Ir incorporated on the Ta sublattice (Ir(Ta)) in Ba3SrTa2O9 (space group P-3m1, trigonal) (site fraction 1/4) was studied in LC-ωPBE (remark: doubtful), where its calculated largest energy gap near the Fermi level equals 6.808 eV and its calculated gap between the highest occupied and lowest unoccupied levels equals 6.808 eV.
Within HSE06+D3(BJ), a neutral Al vacancy (site 2 of 4) in Ga4Al4Se7S (space group P3m1) (48-atom cell) (remark: doubtful) is found to have a calculated largest energy gap near the Fermi level of 0.687 eV, a cell spin magnetic moment of 0.500 Bohr magnetons and a maximum local spin moment of 0.032 Bohr magnetons.